Simulation summary

PBEsol run on TiTaMo4(010) surface (space group Cmmm), 9.5 Å thin film finished: density of electronic states g(E) within roughly 0.2 eV on either side of the Fermi level = 1.708 states/eV per atom
vdW-DF3-opt1 run on Pt2AuZn7 (space group P3m1) finished: density of electronic states g(E) within roughly 0.2 eV on either side of the Fermi level = 0.293 states/eV per atom